Relaxed structures from a DFT study of P on Si's site at the C core of the 90° Shockley partial in SiC (F-43m)

They can include metastable forms and reference structures, such as a clean host or a free molecule. Learned potentials proposed many of the starting structures, and made any amorphous part.

The defect in the dipole's cell (C288PSi287, charge -1), relaxed in r2SCAN:
576
Lattice="15.0888 -15.1411 0.0158 16.9147 15.1411 -0.0209 0 0 12.3218" pbc="T T T"
C 17.395 -10.397 0.009
C 8.439 -7.889 0.013
C 13.823 -7.883 0.007
C 19.136 -7.869 0.008
Si 15.607 -7.254 0.009
Si 20.905 -7.254 0.007
C 15.643 -5.364 0.011
C 20.924 -5.384 0.016
Si 22.692 -4.787 0.02
Si 6.6 -4.698 0.009
Si 12.087 -4.718 0.004
Si 17.429 -4.733 0.012
C 27.858 -2.921 0.002
C 6.525 -2.805 0.005
C 12.19 -2.825 0.005
C 17.533 -2.847 0.009
Si 2.877 -2.197 0.008
Si 14.028 -2.199 0.009
Si 19.32 -2.203 0.019
C 2.622 -0.309 0.03
C 14.28 -0.316 0.011
C 19.509 -0.321 0.023
Si 0.816 0.32 0
Si 16.079 0.321 0.005
Si 6.05 0.362 0.017
C 21.653 2.142 0
C 16.27 2.209 0.008
C 27.276 2.161 0.002
C 11.067 2.347 -0.003
Si 23.529 2.717 0.046
Si 18.074 2.839 0.007
Si 12.821 2.898 0.005
C 18.149 4.732 0.005
C 23.542 4.662 0.019
C 12.865 4.764 0.008
Si 19.949 5.349 0.006
Si 25.344 5.316 -0.003
Si 14.629 5.377 0.005
C 9.339 7.247 -0.001
C 19.966 7.25 0.001
C 14.636 7.253 0.004
Si 11.106 7.857 0.017
Si 16.401 7.887 -0.002
Si 21.756 7.881 0.002
C 11.085 9.717 0.038
C 16.365 9.773 -0.009
C 21.731 9.786 -0.007
Si 12.832 10.357 0
Si 18.129 10.407 -0.011
Si 24.52 -2.301 0.128
Si 10.908 0.501 0.143
C 25.038 -0.498 0.555
Si 8.809 0.506 1.169
C 26.586 -0.492 1.3
C 13.061 -12.934 1.541
Si 14.817 -12.295 1.547
C 14.74 -10.405 1.548
C 20.031 -10.365 1.533
Si 11.128 -9.809 1.547
Si 16.506 -9.771 1.549
C 11.128 -7.889 1.545
C 16.491 -7.884 1.549
C 21.775 -7.88 1.543
Si 12.927 -7.256 1.549
Si 18.26 -7.249 1.549
C 7.549 -5.3 1.545
Si 9.365 -4.664 1.508
C 9.407 -2.734 1.451
Si 26.959 -2.325 1.534
Si 11.334 -2.152 1.531
C 22.127 -0.385 1.524
Si 18.692 0.319 1.548
Si 30.198 0.311 1.509
C 3.262 2.229 1.533
C 13.641 2.218 1.548
C 8.445 2.321 1.469
Si 26.266 2.72 1.538
Si 15.42 2.848 1.55
Si 20.779 2.803 1.548
Si 4.982 2.905 1.518
Si 10.197 2.949 1.529
C 15.492 4.735 1.546
C 20.839 4.709 1.548
C 26.24 4.663 1.533
C 10.217 4.798 1.542
Si 6.696 5.404 1.512
Si 11.988 5.381 1.546
Si 17.273 5.367 1.545
C 22.666 7.246 1.544
C 17.29 7.258 1.54
Si 13.749 7.872 1.545
Si 19.071 7.888 1.539
C 13.718 9.745 1.542
C 19.042 9.785 1.532
Si 15.466 10.393 1.531
Si 20.822 10.428 1.532
C 15.381 12.276 1.518
Si 17.116 12.929 1.52
C 16.908 14.82 1.519
Si 23.545 -7.287 1.551
Si 7.543 -7.237 1.555
C 12.963 -5.354 1.551
C 18.289 -5.368 1.551
C 23.538 -5.437 1.556
Si 20.063 -4.75 1.555
Si 25.292 -4.832 1.611
Si 14.768 -4.731 1.552
C 20.139 -2.868 1.553
C 3.827 -2.815 1.552
C 14.872 -2.839 1.556
Si 21.906 -2.259 1.563
Si 16.686 -2.203 1.554
Si 5.611 -2.145 1.567
C 5.34 -0.257 1.614
C 11.748 -0.3 1.595
C 16.885 -0.319 1.561
Si 3.484 0.343 1.562
Si 13.491 0.327 1.568
C 24.375 2.098 1.639
C 18.937 2.205 1.552
Si 22.651 5.317 1.559
C 11.989 7.243 1.554
C 25.249 -2.992 1.682
Si 23.899 0.223 1.824
C 9.087 -0.277 2.896
Si 27.413 0.263 2.928
Si 8.598 -2.105 3.023
C 29.295 -0.337 2.997
C 27.248 2.163 3.047
Si 7.576 2.95 3.018
C 7.578 4.804 3.046
Si 14.468 12.915 3.043
C 15.72 -12.926 3.086
Si 17.466 -12.286 3.092
C 12.051 -10.422 3.084
C 17.396 -10.401 3.088
Si 13.833 -9.784 3.086
Si 19.149 -9.759 3.084
C 8.441 -7.886 3.093
C 13.823 -7.887 3.087
C 19.131 -7.887 3.087
Si 15.606 -7.256 3.088
Si 20.894 -7.271 3.086
Si 10.234 -7.234 3.082
C 15.644 -5.366 3.09
C 20.902 -5.415 3.091
C 10.255 -5.304 3.072
Si 22.668 -4.842 3.095
Si 12.078 -4.705 3.09
Si 17.429 -4.733 3.092
Si 6.652 -4.64 3.091
C 22.672 -3.02 3.085
C 27.85 -2.906 3.08
C 12.16 -2.806 3.102
C 17.53 -2.848 3.092
C 6.646 -2.67 3.091
Si 2.871 -2.2 3.087
Si 14.018 -2.192 3.101
Si 19.319 -2.218 3.095
C 2.633 -0.308 3.087
C 14.274 -0.308 3.128
C 19.524 -0.332 3.084
Si 0.833 0.322 3.069
Si 10.858 0.347 3.097
Si 16.075 0.324 3.112
Si 21.329 0.267 3.051
C 11.01 2.239 3.065
C 16.272 2.212 3.093
C 21.649 2.156 3.107
C 5.821 2.353 3.07
Si 18.076 2.845 3.091
Si 29.034 2.816 3.051
Si 12.786 2.854 3.082
C 12.844 4.733 3.086
C 18.153 4.739 3.087
C 23.543 4.678 3.12
Si 25.349 5.323 3.08
Si 9.341 5.404 3.077
Si 14.618 5.361 3.086
Si 19.954 5.356 3.087
C 14.63 7.241 3.084
C 9.336 7.257 3.084
C 19.975 7.263 3.08
Si 11.108 7.849 3.097
Si 16.397 7.88 3.08
Si 21.771 7.901 3.081
C 11.091 9.699 3.115
C 16.363 9.767 3.072
C 21.763 9.827 3.072
Si 12.829 10.358 3.082
Si 18.127 10.404 3.071
C 18.032 12.293 3.061
Si 24.357 -2.345 3.241
Si 6.014 0.502 3.217
Si 23.531 2.748 3.172
C 23.849 -0.516 3.693
Si 8.104 0.512 4.254
C 22.312 -0.501 4.423
C 26.76 -0.382 4.498
C 13.043 -12.94 4.613
Si 14.809 -12.302 4.624
C 14.736 -10.41 4.627
C 20.029 -10.362 4.634
Si 11.149 -9.784 4.625
Si 16.503 -9.774 4.628
C 11.14 -7.874 4.622
C 16.489 -7.887 4.629
C 21.777 -7.877 4.626
Si 18.258 -7.252 4.628
Si 23.546 -7.277 4.641
Si 7.543 -7.235 4.633
Si 12.934 -7.25 4.626
C 12.971 -5.352 4.626
C 18.287 -5.374 4.631
C 23.543 -5.425 4.647
C 7.549 -5.302 4.631
Si 20.061 -4.762 4.631
Si 9.363 -4.665 4.624
Si 14.775 -4.73 4.631
C 20.137 -2.889 4.632
C 3.81 -2.834 4.622
C 14.883 -2.841 4.633
C 9.4 -2.736 4.622
Si 21.912 -2.323 4.62
Si 26.964 -2.272 4.608
Si 16.696 -2.202 4.635
Si 5.576 -2.146 4.628
C 16.926 -0.318 4.638
Si 3.422 0.334 4.646
Si 18.733 0.317 4.629
Si 30.161 0.307 4.559
C 3.255 2.229 4.622
C 13.628 2.222 4.63
C 18.941 2.207 4.631
C 8.435 2.323 4.553
Si 15.416 2.847 4.63
Si 20.772 2.816 4.633
Si 26.341 2.802 4.621
Si 4.978 2.911 4.622
Si 10.19 2.905 4.603
C 15.489 4.735 4.628
C 20.837 4.719 4.631
C 26.28 4.711 4.613
C 10.212 4.772 4.614
Si 22.646 5.338 4.642
Si 6.697 5.404 4.598
Si 11.983 5.37 4.627
Si 17.272 5.365 4.627
C 11.987 7.232 4.633
C 17.289 7.255 4.622
C 22.663 7.258 4.625
Si 13.748 7.866 4.623
Si 19.07 7.883 4.621
C 13.719 9.738 4.617
C 19.039 9.777 4.612
Si 15.464 10.395 4.609
Si 20.816 10.418 4.611
C 15.374 12.283 4.591
Si 17.113 12.93 4.595
C 16.899 14.823 4.578
Si 25.304 -4.826 4.67
C 25.281 -2.98 4.706
Si 11.291 -2.154 4.657
C 5.166 -0.283 4.683
C 11.563 -0.269 4.703
Si 13.423 0.34 4.661
C 24.56 2.139 4.714
Si 25.01 0.25 4.892
C 7.825 -0.283 5.963
Si 27.578 0.257 6.044
C 27.853 -2.923 6.145
Si 8.319 -2.138 6.096
C 19.631 -0.334 6.123
C 29.374 -0.342 6.11
Si 21.523 0.259 6.084
C 21.689 2.158 6.145
C 27.273 2.155 6.146
C 5.873 2.258 6.147
Si 29.043 2.825 6.145
Si 7.585 2.938 6.106
C 7.577 4.794 6.133
C 18.033 12.297 6.141
Si 14.473 12.906 6.131
C 15.71 -12.927 6.167
Si 17.457 -12.285 6.172
C 12.056 -10.415 6.166
C 17.395 -10.396 6.17
Si 13.836 -9.78 6.169
Si 19.147 -9.74 6.166
C 8.443 -7.882 6.173
C 13.824 -7.883 6.169
C 19.137 -7.866 6.168
Si 15.609 -7.253 6.17
Si 10.241 -7.242 6.163
Si 20.906 -7.248 6.167
C 15.647 -5.362 6.172
C 20.928 -5.377 6.174
C 10.272 -5.328 6.152
Si 22.701 -4.776 6.189
Si 6.6 -4.697 6.171
Si 12.09 -4.716 6.166
Si 17.435 -4.73 6.173
C 22.759 -2.898 6.196
C 6.525 -2.804 6.167
C 12.193 -2.824 6.167
C 17.543 -2.843 6.175
Si 2.876 -2.197 6.169
Si 14.033 -2.197 6.173
Si 19.345 -2.214 6.169
C 2.62 -0.309 6.192
C 14.285 -0.314 6.175
Si 0.813 0.32 6.161
Si 16.087 0.323 6.168
Si 6.051 0.362 6.179
C 16.273 2.211 6.17
C 11.066 2.348 6.159
Si 18.079 2.841 6.17
Si 23.549 2.757 6.208
Si 12.819 2.9 6.168
C 18.151 4.733 6.169
C 23.549 4.685 6.176
C 12.864 4.765 6.17
Si 19.952 5.347 6.172
Si 25.352 5.328 6.158
Si 9.341 5.395 6.154
Si 14.627 5.378 6.168
C 19.967 7.249 6.165
C 9.336 7.251 6.165
C 14.635 7.255 6.166
Si 11.106 7.849 6.174
Si 16.4 7.888 6.161
Si 21.756 7.883 6.165
C 11.086 9.701 6.19
C 16.364 9.774 6.152
C 21.732 9.787 6.155
Si 12.829 10.353 6.154
Si 18.128 10.407 6.15
Si 24.537 -2.323 6.296
Si 10.906 0.503 6.306
C 25.081 -0.507 6.643
Si 8.809 0.507 7.332
C 26.614 -0.505 7.415
C 9.408 -2.733 7.612
C 8.445 2.322 7.631
C 13.053 -12.938 7.699
Si 14.811 -12.298 7.708
C 14.739 -10.406 7.709
C 20.031 -10.363 7.695
Si 11.13 -9.808 7.709
Si 16.505 -9.77 7.71
C 11.131 -7.887 7.706
C 16.493 -7.882 7.71
C 21.775 -7.875 7.705
Si 12.929 -7.255 7.71
Si 23.542 -7.276 7.721
Si 7.544 -7.236 7.717
Si 18.264 -7.245 7.71
C 12.967 -5.352 7.712
C 18.298 -5.364 7.713
C 23.535 -5.421 7.736
C 7.55 -5.299 7.707
Si 9.366 -4.663 7.67
Si 14.774 -4.729 7.714
Si 20.075 -4.74 7.715
C 20.167 -2.859 7.715
C 3.826 -2.815 7.714
C 14.882 -2.837 7.719
Si 26.964 -2.332 7.688
Si 11.335 -2.151 7.692
Si 16.704 -2.201 7.715
Si 21.944 -2.232 7.731
Si 5.61 -2.145 7.729
C 22.205 -0.37 7.677
C 16.931 -0.318 7.701
Si 3.481 0.343 7.724
Si 13.493 0.329 7.728
Si 18.767 0.31 7.685
Si 30.173 0.307 7.665
C 3.261 2.23 7.694
C 13.642 2.22 7.709
C 18.96 2.198 7.703
Si 26.265 2.721 7.695
Si 15.422 2.85 7.71
Si 20.804 2.784 7.715
Si 4.981 2.907 7.679
Si 10.196 2.95 7.691
C 15.492 4.737 7.708
C 20.849 4.698 7.71
C 26.247 4.667 7.69
C 10.217 4.799 7.704
Si 22.657 5.318 7.724
Si 6.696 5.409 7.673
Si 11.988 5.383 7.709
Si 17.274 5.367 7.707
C 11.988 7.243 7.716
C 22.668 7.247 7.706
C 17.29 7.258 7.702
Si 13.747 7.875 7.706
Si 19.072 7.887 7.701
C 13.714 9.749 7.702
C 19.042 9.785 7.694
Si 15.462 10.396 7.691
Si 20.821 10.428 7.694
C 15.374 12.279 7.675
Si 17.11 12.93 7.679
C 16.893 14.821 7.674
Si 25.301 -4.846 7.763
C 25.275 -3.032 7.818
C 5.338 -0.256 7.775
C 11.749 -0.299 7.756
C 24.393 2.122 7.772
Si 24.027 0.232 7.945
C 9.088 -0.277 9.057
Si 27.364 0.241 9.108
C 15.716 -12.926 9.247
C 12.048 -10.429 9.246
C 17.397 -10.399 9.249
Si 13.831 -9.787 9.248
Si 19.151 -9.754 9.245
C 13.823 -7.889 9.248
C 19.137 -7.879 9.249
Si 15.608 -7.256 9.25
Si 20.902 -7.259 9.247
Si 10.235 -7.236 9.243
C 10.256 -5.304 9.232
C 27.849 -2.901 9.247
Si 2.867 -2.199 9.247
Si 8.598 -2.105 9.184
C 2.627 -0.307 9.246
C 19.552 -0.327 9.234
C 29.287 -0.337 9.161
Si 0.823 0.321 9.228
C 11.01 2.239 9.226
C 16.28 2.211 9.247
C 27.233 2.151 9.21
C 5.821 2.354 9.231
Si 18.086 2.837 9.245
Si 29.022 2.804 9.214
Si 12.786 2.855 9.243
Si 7.576 2.952 9.179
C 12.844 4.735 9.248
C 18.157 4.733 9.244
C 7.578 4.806 9.207
Si 19.958 5.349 9.247
Si 25.351 5.317 9.241
Si 9.341 5.406 9.238
Si 14.617 5.363 9.246
C 14.628 7.244 9.245
C 9.337 7.259 9.247
C 19.977 7.259 9.24
Si 16.396 7.882 9.241
Si 21.772 7.898 9.243
C 16.36 9.769 9.233
C 21.763 9.825 9.234
Si 12.826 10.365 9.246
Si 18.124 10.405 9.231
C 18.028 12.294 9.22
Si 14.465 12.922 9.206
Si 17.464 -12.285 9.253
C 8.442 -7.889 9.254
C 15.649 -5.365 9.252
C 20.915 -5.395 9.256
Si 22.677 -4.793 9.278
Si 12.079 -4.705 9.251
Si 17.437 -4.731 9.253
Si 6.652 -4.641 9.253
C 22.69 -2.924 9.331
C 12.162 -2.806 9.262
C 17.55 -2.845 9.26
C 6.646 -2.671 9.252
Si 14.022 -2.191 9.259
Si 19.343 -2.205 9.251
C 14.286 -0.308 9.28
Si 21.408 0.235 9.268
Si 10.859 0.347 9.257
Si 16.095 0.322 9.256
C 21.672 2.138 9.283
Si 23.543 2.727 9.328
C 23.548 4.668 9.28
Si 11.108 7.853 9.262
C 11.091 9.701 9.281
Si 24.463 -2.283 9.36
Si 6.014 0.503 9.377
C 24.474 -0.509 9.477
Si 8.104 0.513 10.414
Si 30.151 0.303 10.724
C 8.436 2.323 10.714
C 16.896 14.824 10.742
C 13.038 -12.942 10.778
Si 14.805 -12.304 10.785
C 14.735 -10.411 10.789
C 20.03 -10.36 10.794
Si 11.145 -9.79 10.786
Si 16.503 -9.774 10.789
C 11.138 -7.878 10.782
C 16.49 -7.886 10.79
C 21.779 -7.873 10.787
Si 12.933 -7.252 10.787
Si 18.26 -7.251 10.79
Si 23.548 -7.273 10.8
Si 7.542 -7.24 10.794
C 12.97 -5.354 10.786
C 18.291 -5.37 10.794
C 23.548 -5.416 10.811
C 7.548 -5.305 10.792
Si 20.067 -4.765 10.797
Si 25.308 -4.807 10.837
Si 9.362 -4.667 10.784
Si 14.774 -4.73 10.79
C 20.189 -2.886 10.806
C 3.809 -2.834 10.781
C 14.882 -2.843 10.792
C 9.4 -2.737 10.782
Si 26.981 -2.257 10.791
Si 11.291 -2.155 10.816
Si 16.695 -2.202 10.791
P 21.91 -2.241 10.817
Si 5.575 -2.147 10.788
C 21.998 -0.545 10.817
C 26.839 -0.378 10.751
C 5.164 -0.283 10.842
C 16.919 -0.321 10.791
Si 3.42 0.335 10.805
Si 13.428 0.339 10.815
Si 18.725 0.312 10.785
C 3.255 2.23 10.782
C 13.631 2.221 10.788
C 18.94 2.202 10.789
Si 15.419 2.845 10.786
Si 20.774 2.805 10.795
Si 26.331 2.785 10.787
Si 4.977 2.912 10.782
Si 10.191 2.904 10.763
C 15.49 4.733 10.786
C 20.837 4.712 10.791
C 26.277 4.7 10.777
C 10.213 4.77 10.773
Si 22.647 5.325 10.802
Si 6.698 5.406 10.758
Si 11.983 5.372 10.789
Si 17.274 5.362 10.784
C 11.987 7.236 10.798
C 17.289 7.254 10.78
C 22.664 7.251 10.787
Si 13.748 7.869 10.785
Si 19.07 7.882 10.779
C 13.718 9.742 10.781
C 19.038 9.777 10.771
Si 15.463 10.398 10.771
Si 20.815 10.418 10.771
C 15.372 12.286 10.755
Si 17.111 12.932 10.758
C 25.291 -2.963 10.882
C 11.567 -0.269 10.861
C 24.551 2.116 10.878
Si 25.026 0.223 10.991
C 7.825 -0.283 12.123
C 15.711 -12.927 12.328
Si 17.457 -12.285 12.332
C 12.056 -10.414 12.329
Si 13.835 -9.779 12.33
Si 19.147 -9.742 12.327
Si 10.237 -7.247 12.323
C 10.269 -5.332 12.312
C 22.723 -2.888 12.316
Si 8.318 -2.139 12.255
C 29.395 -0.34 12.3
Si 21.355 0.242 12.3
Si 27.602 0.269 12.256
C 5.873 2.258 12.307
Si 29.044 2.828 12.311
Si 7.586 2.937 12.266
C 7.578 4.793 12.292
Si 9.343 5.392 12.312
C 18.035 12.296 12.302
Si 14.479 12.909 12.302
